Relaxed structures from a DFT study of the gas-phase ligand exchange WHCl5 + BH3 → WH2Cl4 + BH2Cl

They can include metastable forms and fragments. Learned potentials proposed many of the starting structures.

An intermediate (1 B, 5 Cl, 4 H and 1 W atoms, singlet), relaxed in ωB97X-D3(BJ):
11
pbc="F F F"
W 0.085 0.474 -0.75
Cl -1.283 0.922 -2.557
Cl -1.821 -0.851 0.076
Cl 1.56 1.809 -1.924
Cl -0.593 2.104 0.646
Cl 0.992 -1.47 -1.431
H 1.531 0.621 0.105
B -0.444 -0.977 1.337
H 0.057 -2.058 1.339
H 0.614 -0.208 0.83
H -0.696 -0.366 2.33

The reactants' complex (1 B, 5 Cl, 4 H and 1 W atoms, singlet), relaxed in ωB97X-D3(BJ):
11
pbc="F F F"
W -0.361 0.834 -1.183
Cl 1.045 -0.543 -2.24
Cl -2.291 0.965 -0.067
Cl 0.906 0.698 0.871
Cl 0.622 2.856 -1.089
Cl -1.491 1.128 -3.122
H -0.445 -0.58 -0.335
B 0.534 -1.199 1.732
H 0.914 -1.907 0.829
H -0.661 -1.117 1.892
H 1.227 -1.135 2.712

The reactants' complex (1 B, 5 Cl, 4 H and 1 W atoms, singlet), relaxed in ωB97X-D3(BJ):
11
pbc="F F F"
W -0.37 0.926 -1.111
Cl -1.248 1.298 -3.163
Cl 1.409 -0.023 -2.07
Cl 0.603 0.712 1.093
Cl -2.429 0.565 -0.322
Cl 0.18 3.051 -0.619
H -0.303 -0.589 -0.455
B 0.546 -1.334 1.627
H 1.219 -1.794 0.735
H 1.039 -1.288 2.722
H -0.646 -1.524 1.563
